Calculated properties

r²SCAN with HSE06 band edges predicts that interstitial Mn in B-Ta2O5 (C2/c) (remark: further charges may be stable) has a unpaired electrons (charge +4) of 3, a unpaired electrons (charge +3) of 4 and a unpaired electrons (charge +2) of 5.
r2SCAN meta-GGA gives a (110)-oriented double perovskite Ba2CaO6Te surface (outermost layer 2 O, subsurface Ba2CaTeO2) an outer atoms move out from slab middle (O) of -0.19 Å.
r²SCAN+rVV10 with HSE06 band edges predicts that a Mg substitutional on Cu in CdCu2GeSe3Te (Cm) (growth conditions most conducive to defect formation) (remark: further charges may be stable) has a formation energy with Fermi level at valence band top (charge +1) of 0.22 eV and a formation energy with Fermi level at valence band top (charge 0) of 1.01 eV.
r2SCAN meta-GGA predicts that a (100)-oriented Ba2Cd2Cu2S5 surface (C2/m) (outermost layer Ba, subsurface S, from the bulk band edges) has an ionization potential of 3.85 eV.
HSE06 hybrid DFT predicts that a (0001)-oriented 1T-S2Ti surface (outermost layer S, subsurface Ti, from the bulk band edges) has an electron affinity of 5.67 eV.
r²SCAN+rVV10 with HSE06 band edges gives Zn vacancy in ZnTe (P63mc) (site 2b at 1/3 2/3 0.12, in the growth that favours it most) (remark: further charges may be stable) a formation energy with Fermi level at valence band top (charge -1) of 1.73 eV and a formation energy with Fermi level at valence band top (charge -2) of 2.49 eV.
HSE06 hybrid DFT predicts that a Li substitutional on Zn in CdSe2Zn (P3m1) has a transition level above valence band (0/-1) of 0.11 eV and a transition level below conduction band (0/-1) of 1.65 eV.
r²SCAN+rVV10 gives a (116)-oriented AlGa2Sb3 surface (I-4m2) (outermost layer AlGa2Sb3, subsurface AlGa2Sb3) a computed gap at face of 0.84 eV.